Computed values

LDA predicts that Sc8Au6InSn [C2/m] (remark: doubtful: it includes the strain energy of another functional's geometry) has a heat of formation of -0.76 eV per atom.
PET-OMAD-S (machine-learned potential) gives Be2CuGaSe4 [I-42m] a heat of formation of -0.61 eV per atom.
r²SCAN gives Zr2Sb [I4/mmm] a heat of formation of -0.75 eV per atom.
HSE06 predicts that HgGePAs [Cc] has a heat of formation of -0.02 eV per atom.
HSE06 predicts that YSc2Hf3C6 [C2/m] (remark: doubtful: it includes the strain energy of another functional's geometry) has a heat of formation of -0.59 eV per atom.
PBEsol predicts that gamma-Ni2SiO4 has a heat of formation of -1.58 eV per atom. In experiments on it, the formation enthalpy is -328 kcal/mol (spinel, 298 K).
vdW-DF2 gives Zr3Au2Al [Fd-3m] (remark: doubtful: it includes the strain energy of another functional's geometry) a heat of formation of -0.36 eV per atom.
PET-OMat-S (machine-learned potential) predicts that ZnGa2SeTe3 [P1] has a heat of formation of -0.44 eV per atom.